DFT results

According to r2SCAN meta-GGA, Rh₃SbTe in Pmc2₁, orthorhombic has a lightness in the CIE L*a*b* color space of 79, an a* coordinate in CIELAB color space of -1, a b* (CIELAB color) of 3 and a metric chroma C*_ab of 3.